First-principles data

Within r²SCAN, a neutral vacant Ni site (site 1 of 2) in Y$_2$Ni$_2$Te [P$\bar{6}$m2, no. 187] (35-atom cell) is found to have an average outward breathing displacement of the defect's nearest neighbours of -0.064 Å and a largest displacement magnitude among host-lattice atoms of 0.064 Å.
Within GGA-PBEsol, Sr4Mg3Zn2 [C2/m] is found to have an elastic Debye temperature θ$_D$ of 191.0 K.
SrPb$_2$Te$_2$Se [C2, no. 5] was studied in HSE, where its theoretical density equals 6.855 g/cm^3, its mean nearest-neighbor separation equals 3.160 Å, its lattice parameter a equals 7.907 Å, its lattice parameter b equals 13.75 Å, its c-axis lattice parameter equals 7.893 Å and its conventional-cell β equals 109.2 degrees.
A neutral Cu-on-Pd antisite (site 3 of 3) in CaPd6Cu6 [C2/m] (26-atom cell) was studied in r²SCAN+SOC, where its DOS near E$_F$ (about ±0.4 eV) equals 0.329 states/eV per atom.
WPt$_6$Zn [P4/mmm, no. 123] was studied in r²SCAN, where its lattice parameter a equals 3.928 Å and its c-axis lattice parameter equals 7.801 Å.
Within HSE, W at the Mo position in ZrMo$_2$O$_8$ [C2/m, no. 12] (1 in 8) (remark: doubtful: the cells may differ in a second way, such as a distortion that only some of them made, so their differences needn't come from the stated change) is found to have a calculated maximum bandgap in the neighbourhood of the Fermi energy of 4.530 eV and a calculated HOMO-LUMO gap of 4.530 eV.
Sn at the Al position (site 1 of 3) in Pd$_{13}$Al$_9$ [P$\bar{3}$m1, no. 164] (1 in 18) was studied in r²SCAN, where its lattice parameter a equals 8.388 Å, its c-axis lattice parameter equals 5.421 Å, its mean distance between the dopant and its 8 nearest neighbours equals 2.720 Å and its atomic volume change ΔΩ/Ω$_0$ equals 1.024 %.
As at the Se position in Zn$_3$Se$_2$Te [Imm2, no. 44] (1 in 10) was studied in GGA-PBEsol, where its ΔE$_{sub}$ equals 1.8 eV.